First-principles data

α-cristobalite SiO2(101) with 4.9 single silanols per nm², C atom (in C4H13N2O3Si; bonded to 3 H and N; one of 4 alike) of the adsorbed product of the step O-SiH(NMe2)2* + O3 → O-Si(NMe2)2(OOOH)* (earlier: SiH(NMe2)3 binds at O-H and loses NMe2 as HNMe2), coverage 0.61 per nm²; HSE06 ΔSCF on r2SCAN+rVV10 geometries (remark: its lab check passed, but had no case like this; the product may have lower forms); C 1s core-level binding energy (CLBE, from the surface's pre-adsorption vacuum level, aligned to one measured peak) 291.20 eV